Simulation summary

orthorhombic B2HfNi5 (Immm, No. 71) | DFT (r2SCAN) | free-carrier plasma frequency 4.12 eV | r.m.s. Fermi speed 4.20 ×10⁵ m/s | ρ·λ 12.8 ×10⁻¹⁶ Ω m² | lowest plasma frequency ωp 3.10 eV | ωp,max 4.93 eV | resistivity × MFP along the best axis 9.30 ×10⁻¹⁶ Ω m²
monoclinic As4Pd7Y3 (C2/m, No. 12) | DFT (r2SCAN) | free-carrier plasma frequency 2.57 eV | r.m.s. Fermi speed 2.96 ×10⁵ m/s | ρ·λ 24.7 ×10⁻¹⁶ Ω m² | lowest plasma frequency ωp 2.11 eV | ωp,max 2.96 eV | resistivity × MFP along the best axis 20.0 ×10⁻¹⁶ Ω m²
hexagonal AlV3Zn3 (P63/m, No. 176) | DFT (r2SCAN) | free-carrier plasma frequency 1.76 eV | r.m.s. Fermi speed 1.66 ×10⁵ m/s | ρ·λ 28.2 ×10⁻¹⁶ Ω m² | lowest plasma frequency ωp 1.43 eV | ωp,max 2.27 eV | resistivity × MFP along the best axis 17.9 ×10⁻¹⁶ Ω m²
orthorhombic As3Cu5Sr (Cmcm, No. 63) | DFT (r2SCAN) | free-carrier plasma frequency 3.46 eV | r.m.s. Fermi speed 4.72 ×10⁵ m/s | ρ·λ 20.7 ×10⁻¹⁶ Ω m² | lowest plasma frequency ωp 2.25 eV | ωp,max 4.41 eV | resistivity × MFP along the best axis 13.1 ×10⁻¹⁶ Ω m²